formula	symmetry	case	method	remark	formation enthalpy [eV]
Ir7In	Fm-3m, no. 225	neutral missing Ir atom (v_Ir) (next to 2 In and 10 Ir), 32-atom cell, Ir-rich	PBEsol	-	1.59
Ba4CaSn3O12	Im-3m, no. 229	neutral Ca-on-Sn antisite defect (Ca_Sn), 40-atom cell, from the pure elements	PBEsol	-	2.31
ScTi2Ru3	P4/mmm, no. 123	neutral missing Ru atom (v_Ru) (next to 6 Ru and 8 Ti), 54-atom cell, from the pure elements	r2SCAN	-	2.92
Co3Ni4Al7	Pm, no. 6	neutral missing Al atom (v_Al) (site 1 of 7), 28-atom cell, from the pure elements	r2SCAN	-	3.02
ordered Ga0.25Al0.75Sb	Amm2, no. 38	neutral missing Sb atom (v_Sb) (next to 2 Al and 2 Ga), 32-atom cell, from the pure elements	r2SCAN	-	3.67
rock-salt CdO	-	neutral O self-interstitial (O_i), 32-atom cell, O-rich	r2SCAN	-	1.67
ZrW2MoS8	Cm, no. 8	neutral missing S atom (v_S) (site 4 of 4), 24-atom cell, from the pure elements	r²SCAN+SOC	doubtful: it includes the strain energy of another functional's geometry	2.15
SrCaNI	P63mc, no. 186	neutral missing N atom (v_N), 32-atom cell, from the pure elements	HSE06	doubtful: it includes the strain energy of another functional's geometry	3.30
Ca2Zn3GaGe4	P-4m2	neutral Zn vacancy (5-fold site), 30-atom cell, from the pure elements	r²SCAN+D3(BJ)-ATM	-	0.40
BeZnSe2	Cm, no. 8	neutral Se self-interstitial (Se_i), 32-atom cell, from the pure elements	SevenNet-l3i5+D3(BJ) (machine-learned potential)	-	1.91
CaLaPt2Ni6B2	P6/mmm, no. 191	neutral Ca-on-Pt antisite defect (Ca_Pt), 36-atom cell, from the pure elements	r2SCAN	-	0.94
Y8C4Bi	C2/m, no. 12	neutral missing C atom (v_C) (site 1 of 2), 26-atom cell, from the pure elements	HSE06	doubtful: it includes the strain energy of another functional's geometry	1.18
Ga2Al6N7P	P3m1, no. 156	neutral missing Al atom (v_Al) (site 5 of 6), 48-atom cell, from the pure elements	PBEsol	-	0.96
Y2Pd2Ga3	C2/m	neutral Pd vacancy, 28-atom cell, from the pure elements	vdW-DF-C09	doubtful: it includes the strain energy of another functional's geometry	2.21
Pd12CuSb3	P4/mmm	neutral Sb vacancy (site 1 of 2), 32-atom cell, from the pure elements	PBEsol	-	3.11
NbCo4Pt	F-43m, no. 216	neutral Pt-on-Co antisite defect (Pt_Co), 24-atom cell, from the pure elements	PBEsol	-	0.14
Nb2CSSe	-	neutral missing Nb atom (v_Nb) (6-fold site) in a sheet, 35-atom cell, from the pure elements	HSE06	doubtful: it includes the strain energy of another functional's geometry	6.49
BSiPN4	R3, no. 146	neutral Si-on-P antisite defect (Si_P), 49-atom cell, from the pure elements	LDA	doubtful: it includes the strain energy of another functional's geometry	0.47
NaFe2BiO6	R3, no. 146	neutral missing Fe atom (v_Fe) (site 1 of 2), 40-atom cell, from the pure elements	HSE06	doubtful: it includes the strain energy of another functional's geometry	7.47
ordered Hg0.375Zn0.625S0.75Se0.25	P3m1, no. 156	neutral missing Zn atom (v_Zn) (site 4 of 5), 48-atom cell, from the pure elements	PBEsol	-	2.82
Mg2TaPd9	P4/mmm, no. 123	neutral missing Pd atom (v_Pd) (site 3 of 4), 24-atom cell, from the pure elements	PET-OMAD-S (machine-learned potential)	-	1.58
SnGe8C	Cm, no. 8	neutral missing Ge atom (v_Ge) (site 5 of 8), 30-atom cell, from the pure elements	MACE-MPA-0 (machine-learned potential)	doubtful: the cells may differ in a second way, such as a distortion that only some of them made, so their differences needn't come from the stated change	-0.22
LaPO4	P21/c, no. 14	neutral interstitial H (H_i), 24-atom cell, from the pure elements	LDA	doubtful: it includes the strain energy of another functional's geometry	3.08
double perovskite Bi2MnNiO6	P21/c, no. 14	neutral interstitial F (F_i), 40-atom cell, from the pure elements	optPBE-vdW	doubtful: it includes the strain energy of another functional's geometry	0.80